Computed values

Ca4PbTe5 [I4/mmm, tetragonal], (100) facet, 6.7 Å film by r2SCAN -> nearest-neighbor distance averaged over all atoms 3.140 Å, height difference between the highest and lowest nuclei in the film 4.813 Å, shortest interatomic distance 3.068 Å
Rh3Pt [I4/mmm, tetragonal], (100) facet, 9.5 Å film by r2SCAN -> nearest-neighbor distance averaged over all atoms 2.658 Å, height difference between the highest and lowest nuclei in the film 7.595 Å, shortest interatomic distance 2.632 Å
Nb2FePd [P4/mmm, tetragonal], (110) facet, 7.9 Å film by r2SCAN -> nearest-neighbor distance averaged over all atoms 2.559 Å, height difference between the highest and lowest nuclei in the film 5.982 Å, shortest interatomic distance 2.466 Å
InAl4Sb5 [I-4m2], (100) surface, 4.4 Å film by HSE06 -> nearest-neighbor distance averaged over all atoms 2.632 Å, height difference between the highest and lowest nuclei in the film 3.021 Å, shortest interatomic distance 2.608 Å
FePd2Cu, (100) film, about 8 Å thick ({110} on the underlying tetragonal axes), with Ag for the outermost Cu by PBEsol -> nearest-neighbor distance averaged over all atoms 2.558 Å, vertical distance between the top and bottom atoms 6.353 Å, minimum distance d_min from a substitution site to any atom in the rest of the slab 2.742 Å
Ba2RhNi [R3m, rhombohedral], (11-20) facet, 8.5 Å film by r2SCAN -> nearest-neighbor distance averaged over all atoms 2.704 Å, height difference between the highest and lowest nuclei in the film 6.723 Å, shortest interatomic distance 2.347 Å
Hg2SeTe [I-42d, tetragonal], (110) facet, 9.0 Å film by r2SCAN -> nearest-neighbor distance averaged over all atoms 2.658 Å, height difference between the highest and lowest nuclei in the film 7.415 Å, shortest interatomic distance 2.607 Å
YFe4Sn6, (001) film, about 9 Å thick (on the ordered crystal's own axes), with Pb for the outermost Sn by PBEsol -> nearest-neighbor distance averaged over all atoms 2.567 Å, vertical distance between the top and bottom atoms 9.553 Å, minimum distance d_min from a substitution site to any atom in the rest of the slab 2.828 Å
HgZn2S3, (11-20) film, about 8 Å thick (on the ordered crystal's own axes), with Te for the outermost S by PBEsol -> nearest-neighbor distance averaged over all atoms 2.331 Å, vertical distance between the top and bottom atoms 7.559 Å, minimum distance d_min from a substitution site to any atom in the rest of the slab 2.571 Å
RuIrPd [P3m1], (11-20) surface, 8.1 Å film by r2SCAN -> nearest-neighbor distance averaged over all atoms 2.600 Å, height difference between the highest and lowest nuclei in the film 6.947 Å, shortest interatomic distance 2.518 Å
In2HfCl2Br4 [C2/m, monoclinic], (001) facet, 17.9 Å film by HSE06 -> nearest-neighbor distance averaged over all atoms 2.715 Å, height difference between the highest and lowest nuclei in the film 16.14 Å, shortest interatomic distance 2.391 Å
Cu3Si, (0001) film, about 8 Å thick, with Au for the outermost Cu by PBEsol -> nearest-neighbor distance averaged over all atoms 2.550 Å, vertical distance between the top and bottom atoms 7.195 Å, minimum distance d_min from a substitution site to any atom in the rest of the slab 2.599 Å
Hf2MnRh, (110) film, about 9 Å thick, with Fe for the outermost Mn by PBEsol -> nearest-neighbor distance averaged over all atoms 2.643 Å, vertical distance between the top and bottom atoms 6.754 Å, minimum distance d_min from a substitution site to any atom in the rest of the slab 2.542 Å
Mn5Fe2 [C2/c, monoclinic], (001) facet, 9.4 Å film by PBEsol (remark: doubtful) -> nearest-neighbor distance averaged over all atoms 2.356 Å, height difference between the highest and lowest nuclei in the film 8.808 Å, shortest interatomic distance 2.330 Å
Rh8Pd [I4/mmm, tetragonal], (110) facet, 11.4 Å film by r2SCAN -> nearest-neighbor distance averaged over all atoms 2.638 Å, height difference between the highest and lowest nuclei in the film 9.396 Å, shortest interatomic distance 2.617 Å
TaPd5Zn4 [P4/mmm, tetragonal], (110) facet, 6.0 Å film by r2SCAN -> nearest-neighbor distance averaged over all atoms 2.625 Å, height difference between the highest and lowest nuclei in the film 4.205 Å, shortest interatomic distance 2.583 Å
FePt2Au [R-3m], (11-20) surface, 8.3 Å film by r2SCAN -> nearest-neighbor distance averaged over all atoms 2.592 Å, height difference between the highest and lowest nuclei in the film 7.111 Å, shortest interatomic distance 2.443 Å
IrAsTe [P213, cubic], (001) facet, 15.4 Å film by HSE06 -> nearest-neighbor distance averaged over all atoms 2.496 Å, height difference between the highest and lowest nuclei in the film 13.91 Å, shortest interatomic distance 2.382 Å
La6NSe3S2 [C2/m, monoclinic], (010) facet, 6.1 Å film by r2SCAN -> nearest-neighbor distance averaged over all atoms 2.778 Å, height difference between the highest and lowest nuclei in the film 4.415 Å, shortest interatomic distance 2.533 Å
CsBi2F7 [Cmmm, orthorhombic], (100) facet, 14.5 Å film by HSE06 -> nearest-neighbor distance averaged over all atoms 2.352 Å, height difference between the highest and lowest nuclei in the film 13.78 Å, shortest interatomic distance 2.140 Å
Y5PdCu4 [P4/mmm, tetragonal], (110) facet, 7.3 Å film by r2SCAN -> nearest-neighbor distance averaged over all atoms 2.903 Å, height difference between the highest and lowest nuclei in the film 4.958 Å, shortest interatomic distance 2.813 Å
IrPt [P4/nmm, tetragonal], (100) facet, 9.6 Å film by r2SCAN -> nearest-neighbor distance averaged over all atoms 2.631 Å, height difference between the highest and lowest nuclei in the film 7.956 Å, shortest interatomic distance 2.575 Å
La2NiGaSi2 [Imm2, orthorhombic], (100) facet, 4.1 Å film by r2SCAN -> nearest-neighbor distance averaged over all atoms 2.564 Å, height difference between the highest and lowest nuclei in the film 3.058 Å, shortest interatomic distance 2.302 Å
PdGaO2 [R-3m, rhombohedral], (11-20) facet, 5.9 Å film by r2SCAN -> nearest-neighbor distance averaged over all atoms 1.912 Å, height difference between the highest and lowest nuclei in the film 4.541 Å, shortest interatomic distance 1.827 Å